Computed values

At the PET-OMat-S (machine-learned potential) level, strontium substituting for calcium (Sr_{Ca}) (next to 12 Au and 2 Ca) in Ca2Au3Bi in P6/mmm, no. 191 (substitution level 1/12) shows a substitution energy of -0.16 eV. At the r2SCAN+rVV10 level, vanadium substituting for titanium in TiMnPtAl in F-43m, no. 216 (substitution level 1/8) shows a substitution energy of 1.29 eV. At the hybrid DFT (HSE06) level, Mn substituting for Cu in Ni2CuIn2 in P-3m1 (1 in 6) shows a substitution energy of -0.63 eV. At the hybrid DFT (HSE06) level, germanium substituting for silicon (Ge_{Si}) in Sc2SiS in Cmcm, no. 63 (substitution level 1/8) (remark: doubtful: it includes the strain energy of another functional's geometry) shows a substitution energy of 0.05 eV. According to MACE-MPA-0 (machine-learned potential), magnesium substituting for vanadium (Mg_{V}) (site 1 of 3) in V5S8 in C2/m, no. 12 (substitution level 1/10) has a substitution energy of -0.28 eV. According to hybrid DFT (HSE06), aluminum substituting for tin (Al_{Sn}) in TiPt6Sn in P4/mmm, no. 123 (substitution level 1/4) (remark: doubtful: it includes the strain energy of another functional's geometry) has a substitution energy of -1.32 eV. According to r2SCAN+SOC, silver substituting for indium (Ag_{In}) in WIr2In in P4/mmm, no. 123 (substitution level 1/8) has a substitution energy of 0.12 eV. According to hybrid DFT (HSE06), Co substituting for Mg in MgY2N in P63/mmc (1 in 8) (remark: doubtful: the cells may be in different spin or electronic states, so their differences needn't come from the stated change) has a substitution energy of 0.28 eV.